| Formula | Symmetry | System | Functional | Remark | E_vac − E_CBM [eV] | measured |
|---|---|---|---|---|---|---|
| orthorhombic CaZn3O4 (calcium zinc oxide) | Amm2 | (010)-oriented surface, 11.8 Å film | r2SCAN | - | 3.72 | - |
| HfSnO4 | P21/m | (010) surface, 6.9 Å film | HSE06@PBE | - | 3.63 | - |
| Bi5SbTe2Se7 | - | nanosheet | r2SCAN | - | 4.89 | - |
| Al2NP | R3m | (11-20) surface, 8.6 Å film | PBE+D3 | - | 4.30 | - |
| hexagonal Ca3SSe2 | P-6m2 | (11-20)-oriented surface, 6.1 Å film | PBE | - | 2.61 | - |
| monoclinic In6Se5S | Cm | nanosheet, 2 layers | LAK | doubtful | 4.13 | - |
| hexagonal Ga2TeSe | P63mc | nanosheet, 1 layer | r2SCAN+D3(BJ) | doubtful | 3.60 | - |
| hexagonal diamond Si | P63/mmc | (0001)-oriented surface, 6.4 Å film, hydrogen-capped | HSE06@PBE | - | 3.27 | - |
| CdHgS2 | Pca21 | (100) surface, 7.2 Å film | r2SCAN | - | 4.38 | - |
| orthorhombic GeSi3 | Pmma | (110)-oriented surface, 6.9 Å film, hydrogen-capped | SCAN | - | 3.50 | - |
| t-ZrO2 | - | (100)-oriented surface, 3.6 Å film | PBEsol | - | 2.77 | ZrO2 (phase not stated): electron affinity = 2.5 eV |
| rhombohedral Al4C2Si | R-3m | (11-20)-oriented surface, 3.6 Å film | PBE | - | 3.73 | - |
| orthorhombic AgNO2 | Imm2 | nanosheet, 2 layers | optB88-vdW | - | 5.58 | - |
| SnGeSb2Te5 | Cm | (010) surface, 6.2 Å film | LDA | - | 3.94 | - |
| Sc3Al2N5 | C2/m | (100) surface, 17.7 Å film | PBE | - | 4.65 | - |
| orthorhombic SrMgO2 (strontium magnesium oxide) | Pnma | (001)-oriented surface, 16.3 Å film | PBE0@PBE | - | 2.01 | - |